Simulation summary

According to DFT-r2SCAN, K2NiF4-type Ca$_{2}$SiO$_{4}$ ((100) in-plane biaxial strain of -1%) has an energy relative to the unstrained structure of 2.316 meV atom⁻¹ and a direction-averaged in-plane stress σ$_{ip}$ (positive for tension) of -3.571 GPa.
According to DFT-PBEsol, zinc-blende ZnS (applied [110]–[001] shear of +2.25%) has an energy relative to the unstrained structure of 1.491 meV atom⁻¹ and a shearing stress (τ) of 1.101 GPa.
According to PBEsol+D3(BJ), Ag2CdGeS4 (space group I-4) (+1.5% biaxial strain in the (001) plane) has an energy relative to the unstrained structure of 1.385 meV atom⁻¹ and a direction-averaged in-plane stress σ$_{ip}$ (positive for tension) of 0.688 GPa.
According to PET-OMat-S (machine-learned potential), hcp Ag (space group P6$_{3}$/mmc) (applied [0001]–[11$\bar{2}$0] shear of +4.5%) has an energy relative to the unstrained structure of 2.625 meV atom⁻¹ and a shearing stress (τ) of 1.064 GPa.